Computed values

compound	symmetry	method	E_coh per atom [eV atom⁻¹]	measured
triclinic SOF2	P1	AFQMC	3.400	-
ZnGeO3	Amm2	AFQMC	4.479	-
orthorhombic Ga2MgGeN4	Pmm2	AFQMC	4.482	-
RbH	P63/mmc	AFQMC	1.803	RbH (Fm-3m): cohesive energy 1.82 eV per atom
rhombohedral AlZnPTe	R3m	AFQMC	3.288	-
dolomite CaMgC2O6	R-3	AFQMC	5.840	-
orthorhombic KBr	Cmcm	AFQMC	3.038	KBr (NaCl type, Fm-3m): cohesive energy 3.08 eV per atom
monoclinic CsH2N	P21/m	AFQMC	2.989	-
monoclinic Rb2H2SSe	Pm	AFQMC	2.877	-
monoclinic B5P2AsBi2	C2	AFQMC	4.372	-
trigonal BeCaSbH	P3m1	AFQMC	3.291	-
NaInGeO4	I-4	AFQMC	4.476	-
NaHO	Cmc21	AFQMC	3.559	NaHO (Cmcm): cohesive energy 999.75 kJ/mol (enthalpy of atomisation at 298 K)
hexagonal BeNaAs	P63/mmc	AFQMC	3.030	-
trigonal GaAgS2	P3m1	AFQMC	3.482	-
tetragonal CuKC2	P4/mmm	AFQMC	4.664	-
K2GaH5	P4/mmm	AFQMC	2.209	-
trigonal InNaS2	P-3m1	AFQMC	3.526	-
trigonal Sr2TeBr2	P-3m1	AFQMC	3.969	-
monoclinic Al2SeSCl2	Pm	AFQMC	4.056	-
cubic BaKP	F-43m	AFQMC	2.905	-
tetragonal AlBiO2S	P4mm	AFQMC	4.793	-
trigonal Ag2SrSe2	P-3m1	AFQMC	3.502	-
zinc blende SrO	-	AFQMC	4.968	SrO (rock salt, Fm-3m): cohesive energy 239.8 kcal/mol